Computed values

Calculations on Au on Si's site next to B on Si's site in diamond cubic Si [Fd-3m] (charge +1, spin 1/2, about C3v symmetry, nucleus: B with 3 Si at 2.06 Å and 1 Au at 2.23 Å, part of the defect and with the most spin) with HSE06 hybrid DFT (remark: sensitive to the k-mesh) yield a ¹¹B quadrupolar coupling constant CQ of 0.80 MHz, an EFG asymmetry (Vxx − Vyy)/Vzz of 0.00, a net unpaired spin inside the atomic Voronoi polyhedron of 0.290 electrons, a PAW-sphere s spin population of the atom of 0.011 electrons and a p-projected spin magnetization within the atom's PAW sphere of 0.141 electrons.
Calculations on a vacancy of B next to interstitial H in h-BN [P63/mmc] (at the measured lattice, charge 0, spin 1, about C2v symmetry, nucleus: B with 3 N at 1.40 to 1.45 Å, 1.4 Å from the atom with the most spin, mean of 2 alike, the higher in isotropic coupling's size of 2 such) with r2SCAN on HSE06 geometries yield a ¹¹B quadrupolar coupling constant CQ of 3.51 MHz and a net unpaired spin inside the atomic Voronoi polyhedron of 0.001 electrons.
With r2SCAN on HSE06 geometries, we obtain for a B interstitial defect in 4H-CSi (4H polytype, charge 0, spin 1/2, about Cs symmetry, nucleus: B with 1 C at 1.39 Å and 2 Si at 1.87 to 1.90 Å, part of the defect, 1.39 Å from the atom with the most spin) (remark: this charge is never the stable one) a ¹¹B quadrupolar coupling constant CQ of 5.46 MHz and a net unpaired spin inside the atomic Voronoi polyhedron of 0.064 electrons.
Calculations on the B–Ge complex (B(Si)–Ge(Si)) in α-quartz O2Si [P3221] (charge 0, spin 1/2, about C1 symmetry, nucleus: B with 3 O at 1.37 Å, part of the defect, 2.31 Å from the atom with the most spin) with HSE06 hybrid DFT yield a ¹¹B quadrupolar coupling constant CQ of 3.37 MHz, an EFG asymmetry (Vxx − Vyy)/Vzz of 0.08, a net unpaired spin inside the atomic Voronoi polyhedron of -0.003 electrons and a p-projected spin magnetization within the atom's PAW sphere of -0.001 electrons.
Calculations on the B–O complex (B(Si)–O(N)) in β-N4Si3 (charge -1, spin 1/2, on the N site with 3 Si at a mean 1.74 Å, about C1 symmetry, nucleus: B with 3 N at 1.52 to 1.55 Å and 1 Si at 2.27 Å, part of the defect and with the most spin) with HSE06 hybrid DFT (remark: this charge is never the stable one) yield a ¹¹B quadrupolar coupling constant CQ of 0.24 MHz, an EFG asymmetry (Vxx − Vyy)/Vzz of 0.49, a net unpaired spin inside the atomic Voronoi polyhedron of 0.495 electrons, a PAW-sphere s spin population of the atom of 0.027 electrons and a p-projected spin magnetization within the atom's PAW sphere of 0.269 electrons.
Calculations on B on the Ga site in GaN (charge +1, spin 1/2, about C3v symmetry, nucleus: B with 3 N at 1.53 Å, part of the defect, 2.75 Å from the atom with the most spin) with HSE06 hybrid DFT yield a ¹¹B quadrupolar coupling constant CQ of 3.68 MHz, an EFG asymmetry (Vxx − Vyy)/Vzz of 0.00, a net unpaired spin inside the atomic Voronoi polyhedron of 0.000 electrons and a p-projected spin magnetization within the atom's PAW sphere of -0.005 electrons.
Calculations on B on Si's site in Si2N2O [Cmc21] (charge 0, spin 1/2, about C1 symmetry, nucleus: B with 1 O at 1.45 Å and 3 N at 1.56 to 1.70 Å, part of the defect, 1.7 Å from the atom with the most spin) with r2SCAN on HSE06 geometries yield a ¹¹B quadrupolar coupling constant CQ of 1.21 MHz and a net unpaired spin inside the atomic Voronoi polyhedron of -0.016 electrons.